Computed values

We ran SevenNet-0 (machine-learned potential) on tetragonal Fe5Co2Pd [I-4m2, No. 119] (under biaxial strain of +1% in the (001) plane) (remark: doubtful: it relaxed to a cell whose proportions differ from the given one's by over 8%) and found that its volume is 11.9 Å³/atom. We ran SevenNet-l3i5 (machine-learned potential) on tetragonal Cs2AlH5 [P4/mmm, No. 123] and found that its formation energy is -0.21 eV/atom. We ran r²SCAN+rVV10 on rhombohedral manganese diselenide [R-3m, No. 166] and found that its density of states within about 0.2 eV of the Fermi level is 0.294 states/eV per atom, its spin polarisation near the Fermi level is 81.47 % and its largest spin moment on one atom is 3.308 μB. Experiment gives MnSe2 (pyrite, Pa-3) an ordered moment of 5 μB (for Mn). When tetragonal iron telluride [I4/m, No. 87] is calculated with SevenNet-l3i5 (machine-learned potential), the elastic constant C11 is 84.16 GPa, the elastic constant C12 is 48.38 GPa, the elastic constant C13 is 30.45 GPa, the elastic constant C33 is 107.8 GPa and the elastic constant C44 is 38.38 GPa. We ran r²SCAN+rVV10 on WSe2 [P-6m2] (at 2 GPa) and found that its change in volume is -4.221 %. When tetragonal ordered HgS0.4Te0.6 [I-4m2, No. 119] is calculated with DFT (r2SCAN), the lattice constant a is 4.500 Å, the lattice constant c is 31.25 Å, the density is 7.610 g/cm³, the mean distance to the nearest neighbour is 2.704 Å, the shortest distance from Te to its first shell of neighbours is 2.815 Å and the longest distance from Te to its first shell of neighbours is 2.824 Å. We ran PET-OMat-S (machine-learned potential) on zincblende Si0.5Ge0.5 [F-43m, No. 216] (-1% strain applied along the [001] axis) and found that its energy relative to the unstrained cell is 0.621 meV/atom and its uniaxial stress, positive in tension is -0.951 GPa. We ran DFT (r2SCAN) on orthorhombic ordered BaS0.25Se0.75 [Cmmm, No. 65] and found that its lattice constant a is 9.320 Å, its lattice constant b is 13.18 Å, its lattice constant c is 4.659 Å, its density is 4.748 g/cm³ and its mean distance to the nearest neighbour is 3.277 Å. When monoclinic ordered Cs0.75Na0.25O2 [C2/m, No. 12] is calculated with DFT-PBEsol, the lowest optical phonon at the zone centre (negative if imaginary) is 40.35 cm⁻¹. When tetragonal Sc5Bi4S [I4/mmm, No. 139] is calculated with PET-OMat-S (machine-learned potential), the lowest optical phonon at the zone centre (negative if imaginary) is 29.01 cm⁻¹. When TlBiCl6 [R-3m] is calculated with WC, the volume is 31.8 Å³/atom. When cubic NaAgMnH6 [F-43m, No. 216] is calculated with rSCAN (remark: doubtful), the hole mass (harmonic mean over directions) is 0.689 m_e.